A Ga atom (bonded to 5 O; 3.33 Å from the defect) (the higher in shift of 2 such) at interstitial H (charge +1; as a hydroxyl; nearest metals Ga at 2.3 Å, Ga at 2.5 Å, Ga at 2.6 Å, In at 2.8 Å and In at 2.9 Å) in a-InGaO (In:Ga = 1:2) was studied in r2SCAN (remark: not checked against measurements; a learned potential made the glass; without the cell's charged background, about 0.2 eV higher per unit of positive charge; with the core hole its sign may differ), where its initial-state contribution to the Ga 1s binding energy shift from the average over Ga atoms in the defect-free film equals 0.27 eV and its initial-state Ga 1s core-level binding energy shift relative to the same atom in the defect-free structure equals 0.05 eV. A Ga atom (bonded to 5 O; 2.56 Å from the defect) at interstitial H (charge -1; as a hydroxyl; nearest metals Ga at 2.3 Å, Ga at 2.5 Å, Ga at 2.6 Å, Zn at 2.7 Å and Ga at 2.9 Å) in a-GaZnO (Ga:Zn = 5:1) was studied in r2SCAN (remark: not checked against measurements; a learned potential made the glass; metals trap two of the electrons; without the cell's charged background, about 0.2 eV higher per unit of positive charge; with the core hole its sign may differ), where its initial-state contribution to the Ga 1s binding energy shift from the average over Ga atoms in the defect-free film equals -0.18 eV and its initial-state Ga 1s core-level binding energy shift relative to the same atom in the defect-free structure equals 0.15 eV. Within r2SCAN, a Ga atom (bonded to 5 O; 3.92 Å from the defect) at an O vacancy with one H 2.9 Å away (charge -1; as H on metal; the missing O was bonded to 2 In and 2 Ga; the metals nearest to the vacant site are Zn at 0.9 Å, In at 2.2 Å, In at 2.4 Å, Ga at 2.6 Å and Zn at 3.4 Å) in amorphous mixed oxide of indium, gallium and zinc in the atomic proportions 2:3:1 (remark: not checked against measurements; a learned potential made the glass; metals trap two of the electrons, and in HSE06 such forms are almost never as stable as charge +1; without the cell's charged background, about 0.2 eV higher per unit of positive charge; with the core hole its sign may differ) is found to have an initial-state contribution to the Ga 1s binding energy shift from the average over Ga atoms in the defect-free film of -0.12 eV and an initial-state Ga 1s core-level binding energy shift relative to the same atom in the defect-free structure of -0.09 eV. Within r2SCAN, a Ga atom (bonded to 4 O; 3.85 Å from the defect) at interstitial H (charge -1; as a hydroxyl; nearest metals Zn at 2.4 Å, Zn at 2.5 Å, Ga at 2.6 Å, Zn at 2.7 Å and Ga at 2.9 Å) in a-GaZnO (Ga:Zn = 1:1) (remark: not checked against measurements; a learned potential made the glass; metals trap two of the electrons; without the cell's charged background, about 0.2 eV higher per unit of positive charge; with the core hole its sign may differ) is found to have an initial-state contribution to the Ga 1s binding energy shift from the average over Ga atoms in the defect-free film of 0.37 eV and an initial-state Ga 1s core-level binding energy shift relative to the same atom in the defect-free structure of -0.05 eV. A Ga atom (bonded to 5 O; 3.13 Å from the defect) at an O vacancy (charge +2; the missing O was bonded to 3 Ga; nearest metals Ga at 1.9 Å, Ga at 1.9 Å, Ga at 2.0 Å, Ga at 3.1 Å and Ga at 3.2 Å) in amorphous Ga2O3 (a-Ga2O3) was studied in r2SCAN (remark: not checked against measurements; a learned potential made the glass; without the cell's charged background, about 0.2 eV higher per unit of positive charge; with the core hole its sign may differ), where its initial-state contribution to the Ga 1s binding energy shift from the average over Ga atoms in the defect-free film equals -0.27 eV and its initial-state Ga 1s core-level binding energy shift relative to the same atom in the defect-free structure equals 0.11 eV. A Ga atom (bonded to 4 O; to 5 O without the defect; 3.90 Å from the defect) at an O vacancy holding one H (charge -1; as H on metal; the missing O was bonded to 2 In and 2 Ga; nearest metals Ga at 1.7 Å, Ga at 1.9 Å, In at 2.9 Å, In at 3.4 Å and In at 3.4 Å) in amorphous mixed oxide of indium, gallium and zinc in the atomic proportions 3:2:1 was studied in r2SCAN (remark: not checked against measurements; a learned potential made the glass; it may ionize in a larger cell; metals trap two of the electrons, and in HSE06 such forms are almost never as stable as charge +1; includes a lasting rearrangement of the glass; without the cell's charged background, about 0.2 eV higher per unit of positive charge; with the core hole its sign may differ), where its initial-state contribution to the Ga 1s binding energy shift from the average over Ga atoms in the defect-free film equals 0.46 eV and its initial-state Ga 1s core-level binding energy shift relative to the same atom in the defect-free structure equals 0.55 eV.